Computed values

Ra2SrF6 (space group P-3m1)
functional: HSE06, of the electrons alone, at long wavelengths
refractive index anisotropy (Δn): 0.001
real part of the refractive index: 1.482

calcium niobium oxynitride (CaNbO2N) (space group I4cm)
functional: r2SCAN
formation energy per atom: -2.5 eV per atom